DFT results

| Crystal | Case | Functional | Remark | Dissociation energy D_0 [eV] |
|---|---|---|---|---|
| gas-phase dissociation YCl3(NCMe)⁻ → YCl2(NCMe)⁻ (rearranged) + Cl | NCMe: acetonitrile | ωB97M-V//ωB97X-D3(BJ) | not checked against measurements | 2.98 |
| unimolecular decomposition MnCl(CO)₅⁻ → Cl + Mn(CO)₅⁻ in vacuum | - | ωB97M-V//ωB97X-D3(BJ) | not checked against measurements; far from the other functionals; the double hybrid and the other functionals disagree | 2.35 |
| the gas-phase dissociation MoF3Cl⁺ → MoF3⁺ + Cl | - | ωB97M-V//ωB97X-D3(BJ) | not checked against measurements | 3.39 |
| gas-phase dissociation IrMe(CO)3⁻ → IrMe(CO)2⁻ + CO | - | ωB97M-V//ωB97X-D3(BJ) | not checked against measurements | 1.43 |
| unimolecular decomposition of the free PtBr(CO)₂ cation to Br + Pt(CO)₂⁺ | - | ωB97M-V//ωB97X-D3(BJ) | not checked against measurements | 1.96 |
| gas-phase dissociation HfF4(C2H4)⁺ (in loosely held pieces) → HfF3(C2H4)⁺ + F | - | ωB97M-V//ωB97X-D3(BJ) | not checked against measurements | 3.02 |
| gas-phase dissociation CH2=CMeCOOMe⁺ → CH3OCO + CH3CCH2⁺ | parent molecule: methyl methacrylate | ωB97M-V//ωB97X-D3(BJ) | not checked against measurements | 2.32 |
| the gas-phase dissociation BH(OH2)⁻ (in loosely held pieces) → B(OH2) + H⁻ | - | ωB97M-V//ωB97X-D3(BJ) | not checked against measurements; more diffuse functions might bind the anion more | 6.48 |
| the gas-phase dissociation Ta(SH)2⁺ (rearranged) → Ta(SH)⁺ + SH | - | ωB97M-V//ωB97X-D3(BJ) | not checked against measurements; unsure, as CCSD(T) disagrees | 4.80 |
| gas-phase release of a singly charged fluorine cation from C₃F₆⁺ to form CF₃CFCF | parent molecule: hexafluoropropene | ωB97M-V//ωB97X-D3(BJ) | not checked against measurements | 12.62 |
| unimolecular decomposition of the free IrF₆ cation to F + IrF₅⁺ | - | ωB97M-V//ωB97X-D3(BJ) | not checked against measurements; far from the other functionals | 1.60 |
| gas-phase dissociation MoCl2(PMe3)⁻ → MoCl(PMe3)⁻ + Cl | - | ωB97M-V//ωB97X-D3(BJ) | not checked against measurements; a ground state's spin is unsure | 4.52 |